First-principles data

compound; space group; system; functional; remark; result
hydroxylated bixbyite In2O3(111), with 3.4 bridging OH per nm²; -; "band of the antisymmetric Hf-Cl stretch of Cl bonded to Hf (mixed with the skeletal bend at In bonded to six O; antisymmetric In-O stretch of OH bonded to three In; the lower in wavenumber of 2 such; one mode per cell) at the reacting site after the step O-H* + HfCl4 → O-HfCl3* + HCl, 1.8 nm² cell"; r2SCAN+rVV10; "such values missed their lab check in r2SCAN+rVV10; the product may have lower forms; less sure, as it couples to atoms that were held"; "band position (harmonic approximation) 301 1/cm; harmonic band position after H → D exchange 298 1/cm"
SiHCl₃/Si(100)-(2×1)-F (one F bonded to each dimer atom); -; coverage 0.85 per nm², intact; rev-vdW-DF2//r2SCAN+rVV10; "not checked against measurements; at best metastable, as a reacted form is lower in r2SCAN+rVV10"; E_ad (negative values indicate attraction to the surface) -0.26 eV
ZrPd; Cmcm; r2SCAN structure, axes a < c < b; PBEsol + Boltzmann transport with a constant mean free path; "the same calculation in r2SCAN missed its lab check; the lattice has imaginary phonons at 295 K in one or more functionals"; "ordinary Hall coefficient for B ∥ a and ω_cτ ≪ 1 at 295 K (R_H < 0 for electrons) -3.64 ×10⁻¹⁰ m³/C; ordinary low-field Hall coefficient R_H for B ∥ b at 295 K (negative for electrons) 0.831 ×10⁻¹⁰ m³/C; ordinary Hall coefficient R_0 in the low-field limit (T = 295 K, H ∥ c, negative for electrons) -3.84 ×10⁻¹⁰ m³/C; orientationally averaged weak-field ordinary Hall coefficient at 295 K -2.21 ×10⁻¹⁰ m³/C"
gaseous HfCl; -; name: hafnium monochloride; binary-encounter-Bethe (BEB) theory on Hartree-Fock orbitals with an ωB97M-V threshold; "not checked against measurements; its ionization threshold is unsure; Hartree-Fock's electronic state may differ from DFT's"; "⟨σ_ion v⟩ for Maxwellian electrons at kT_e = 2 eV 1.3e-15 m³/s; ⟨σ_ion v⟩ for Maxwellian electrons at kT_e = 3 eV 6.1e-15 m³/s; ⟨σ_ion v⟩ for Maxwellian electrons at kT_e = 5 eV 2.5e-14 m³/s; ⟨σ_ion v⟩ for Maxwellian electrons at kT_e = 10 eV 9.1e-14 m³/s"